First-principles data

1. aqueous cleavage of the Si-O bond of Si(OPO(OH)2)(OSiH3)2-OSiH3 (a cluster model of SiO2) by HF2⁻, 3 additional explicit H₂O, etchant at 1 mol L⁻¹, associative reaction path: r²SCAN-D4/SMD//B3LYP-D4 (remark: this method missed its lab check) free-energy difference at 25 °C (first intermediate, an adduct, minus separated reactants) -12.9 kJ/mol
2. reaction of HCl with Ge(OH)–OGeOH (model compound for GeO) that cleaves the Ge–O linkage in aqueous solution, 3 more waters included explicitly, 1 mol dm⁻³ etchant with its components already associated, proceeds associatively: PBE0-D3(BJ)/SMD//B3LYP-D4 (remark: this method missed its lab check) free-energy difference at 25 °C (first intermediate, an adduct, minus separated reactants) -29.5 kJ/mol, G(TS2) − G(separated reactants) for H transfer at 25 °C -13.4 kJ/mol, free energy of intermediate 2 (an adduct) with respect to the isolated reactants at 25 °C -19.5 kJ/mol, G(TS3, H transfer) − G(isolated reactants) at 25 °C -12.4 kJ/mol, G_rel of the 3rd intermediate (adduct, T = 25 °C, zero at isolated reactants) -22.1 kJ/mol, Gibbs energy of the fourth transition state relative to the separated reactants (Ge-Cl forms and Ge-O breaks, 25 °C) -3.5 kJ/mol
3. the aqueous cleavage of the Si-O bond of Si(OSi(OH)3)(OH)2-OSi(OH)3 (a cluster model of SiO2) by HF2⁻, 3 further explicit waters, etchant at 1 mol/L, associative path: r²SCAN-D4/SMD//B3LYP-D4 (remark: this method missed its lab check) free-energy difference at 25 °C (first intermediate, an adduct, minus separated reactants) 6.6 kJ/mol
4. oxidation of the Si–Sn bond in the SiGeSn cluster model SiH3-SnH3 by HO2⁻ in water, with 3 extra water molecules treated explicitly, 1 mol L⁻¹ etchant, oxidation via a multistep mechanism: ωB97M-V/SMD//B3LYP-D4 (remark: this method missed its lab check) free-energy difference at 25 °C (first intermediate, an adduct, minus separated reactants) 18.3 kJ/mol, Gibbs free energy change at 25 °C from the separated reactants to the second intermediate, with the bond broken and a new group bonded to the central atom -8.7 kJ/mol, free-energy level of the third transition state relative to the separated reactants, Sn-O bond making with O-O scission, 25 °C 27.0 kJ/mol
5. Si–H bond-breaking reaction of the model silicon cluster Si(SiH3)2(OH)-H with OH⁻ in water, 3 additional explicit H₂O, etchant at 1 mol L⁻¹, associative reaction path: ωB97M-V/C-PCM//B3LYP-D4 (remark: this method missed its lab check) free-energy difference at 25 °C (first intermediate, an adduct, minus separated reactants) 6.8 kJ/mol, Gibbs free energy change at 25 °C from the separated reactants to the second intermediate, with the bond broken and a new group bonded to the central atom 20.0 kJ/mol
6. the aqueous cleavage of the Si-Si bond of SiF3-SiH2PH2 (a cluster model of phosphorus-doped silicon) by F⁻, 3 further explicit waters, etchant at 1 mol/L, associative path: DLPNO-CCSD(T)/CBS//B3LYP-D4 plus ωB97M-V/SMD solvation (remark: this method missed its lab check) free-energy difference at 25 °C (first intermediate, an adduct, minus separated reactants) -18.7 kJ/mol, Gibbs energy of the Si–O bond-forming transition state (TS2) at 25 °C measured from the reactants at infinite separation 2.8 kJ/mol, free energy of intermediate 2 (an adduct) with respect to the isolated reactants at 25 °C 3.3 kJ/mol, Gibbs energy of the third transition state relative to the separated reactants (Si-Si breaks and 2 H transfers, 25 °C) 54.4 kJ/mol, ΔG of the product complex vs. separated reactants (25 °C) -132.9 kJ/mol